PBEsol on r2SCAN geometries gives Au_Pd in a-Pd80Si20 (mean over sites) (remark: the same calculation in r2SCAN missed its lab check; a learned potential made the glass; sites were chosen for an easy hop of the host's atom) an activation energy of the vacancy hop relative to Pd's own (barrier difference less binding) of -0.16 eV.